Calculated properties

Formula, System, Functional, Remark, Result
the Σ9 (111)/(-1-15)[1-10] asymmetric tilt grain boundary in L12 Al3Sc, -, LAK + Landauer transport, the same calculation in r2SCAN missed its lab check on pure metals' clean boundaries, specific resistance 2.05 fΩ m²; mean electron reflection probability (incident from the (111) grain) 52.1 %; mean electron reflection probability (incident from the (-1-15) grain) 54.8 %; Landauer conductance per area 0.2605 ×10¹⁵ S/m²
the Σ13 (431)[-111] symmetric tilt grain boundary in fcc Cu, -, r2SCAN + Landauer transport, this method missed its lab check, specific resistance 0.142 fΩ m²; mean electron reflection probability 14.1 %; Landauer conductance per area 0.9939 ×10¹⁵ S/m²
Σ57 (227)[1-10] symmetric tilt grain boundary in CsCl-type IrAl, -, LAK + Landauer transport, the same calculation in r2SCAN missed its lab check on pure metals' clean boundaries; may not be converged, specific resistance 9.17 fΩ m²; mean electron reflection probability 72.2 %; Landauer conductance per area 0.07872 ×10¹⁵ S/m²
67° (-1 3 -1)/(-2 0 1) asymmetric grain boundary in C54-TiSi2, axes chosen with a < b < c, PBEsol + Landauer transport, the same calculation in r2SCAN missed its lab check on pure metals' clean boundaries; a form of nearly equal energy has another resistance, specific resistance 2.03 fΩ m²; mean electron reflection probability (incident from the (-1 3 -1) grain) 55.1 %; mean electron reflection probability (incident from the (-2 0 1) grain) 58.2 %; Landauer conductance per area 0.2788 ×10¹⁵ S/m²
the Σ31 (651)[-111] symmetric tilt grain boundary in bcc Mo, -, r2SCAN + Landauer transport, this method missed its lab check; may not be converged, specific resistance 0.628 fΩ m²; mean electron reflection probability 42.4 %; Landauer conductance per area 0.6751 ×10¹⁵ S/m²
bcc Mo(110) / 4 atomic planes of bcc Ta(110) / hcp Ru(0001) junction, "stack listed bottom to top, 5:5:6 surface unit cells, maximum strain 2.6%, twist between close-packed rows of successive crystals 0° then 19°", LAK + Landauer transport, the same calculation in r2SCAN missed its lab check on sharp joins of pure metals; an idealized interface, specific resistance 1.81 fΩ m²; mean electron reflection probability (incident from the lower Mo) 63.6 %; mean electron reflection probability (incident from the upper Ru) 77.3 %; Landauer conductance per area 0.3898 ×10¹⁵ S/m²
(21-31) twin boundary in WC-type WC, -, PBEsol+SOC + Landauer transport, the same calculation in r2SCAN missed its lab check on pure metals' clean boundaries, specific resistance 10.5 fΩ m²; mean electron reflection probability 74.4 %; Landauer conductance per area 0.07068 ×10¹⁵ S/m²
W(110)/2 ML Ti(0001)/W(110) (bcc/hcp/bcc) stack, "listed bottom to top, 15:14:15 surface-cell match, strain ≤ 1.3%, close-packed rows parallel", LDA + Landauer transport, the same calculation in r2SCAN missed its lab check on sharp joins of pure metals; an idealized interface; a layer is distorted or partly rebuilt; its magnetic state is unsure, specific resistance 1.78 fΩ m²; mean electron reflection probability 62.4 %; Landauer conductance per area 0.3503 ×10¹⁵ S/m²
bcc Ta(110)/fcc Cu(111) interface, "energetically best of 3 small realizations, bottom/top, coincidence cell of 10:14 surface cells, strained by ≤ 1.6%, close-packed directions 9° apart, ≈50% of atoms swapped at random between the two planes in contact", PBEsol+SOC + Landauer transport, "the same calculation in r2SCAN missed its lab check on sharp joins of pure metals; the mixing is imposed, and needn't be stable", specific resistance 1.08 fΩ m²; mean electron reflection probability (incident from the lower Ta) 68.6 %; mean electron reflection probability (incident from the upper Cu) 50.6 %; Landauer conductance per area 0.5507 ×10¹⁵ S/m²
"twin boundary in TaN (WC-type, twin plane (11-23))", -, LDA + Landauer transport, "the same calculation in r2SCAN missed its lab check on pure metals' clean boundaries; sensitive to the cell, as the crystal has few channels; its magnetic state is unsure", specific resistance 26.9 fΩ m²; mean electron reflection probability 50.6 %; Landauer conductance per area 0.01880 ×10¹⁵ S/m²
(11-24)[1-100] symmetric tilt GB in hcp Os, -, PBEsol+SOC + Landauer transport, the same calculation in r2SCAN missed its lab check, specific resistance 1.20 fΩ m²; mean electron reflection probability 62.8 %; Landauer conductance per area 0.5246 ×10¹⁵ S/m²
Σ9 (221)[1-10] symmetric tilt grain boundary in rock-salt ZrN, -, PBEsol + Landauer transport, the same calculation in r2SCAN missed its lab check on pure metals' clean boundaries, specific resistance 1.64 fΩ m²; mean electron reflection probability 65.5 %; Landauer conductance per area 0.3987 ×10¹⁵ S/m²